Cleavage through a sheet of Al on Mo sites in the (100) plane of Mo in Im-3m, no. 229 (Al areal density 2.52 nm⁻², i.e. 1 per 4 in-plane primitive cells, uncharged cell, interlayer spacing 1.58 Å at the cut) was studied in r2SCAN+rVV10 on r2SCAN geometries (remark: the same calculation in r2SCAN missed its lab check; r2SCAN probably overstates the clean faces' magnetism), where its segregation energy per Al atom from the bulk to the relaxed fracture surface (negative for an embrittler) equals -1.32 eV and its change in relaxed work of separation ΔW_sep/W_sep,0 relative to the pure crystal equals -7.1 %.